Compound & System & Theory & Remark & ⟨ICOHP⟩ of Cl–Ga bonds, added Cl bound to 1 Ga [eV] & Mean chlorine–gallium bond order (ICOBI) for added chlorine bound to 1 Ga \\
\hline
GaN(10$\bar{1}$0), starting from the clean surface, with 2.0 N per nm² each exchanged for 3 Cl & 0.99 nm² surface cell & r2SCAN+rVV10 & from a provisional projection & -7.34 & 0.93 \\